{"formula": "C12H32Br2CoO10", "sg": "P-1", "xc": "r²SCAN+rVV10", "modulus of the bromine nuclear quadrupole coupling e²Qq/h [MHz]": 83.4, "highest nuclear quadrupole resonance frequency of bromine [MHz]": 42.5}